Computed values

- ordered K2NaP0.5As0.5 (P-6m2, no. 187), keeping the K4Na2PSb lattice: HISS lowest optical-branch frequency at the BZ center (negative for an imaginary mode) 60.43 cm⁻¹